- BeTi4N2 (Cmcm), temperature: 300: Boltzmann equation in PET-MAD, on a structure that the potential relaxed and DFT didn't (remark: without scattering by electrons; metallic, and in good metals electrons carry most of the heat; the lattice part leaves out scattering by electrons, so may be too high) b-axis lattice thermal conductivity at 300 K (machine-learned interatomic potential, phonon BTE) 31.41 W/mK, MLIP-based BTE lattice thermal conductivity along c at 300 K 28.19 W/mK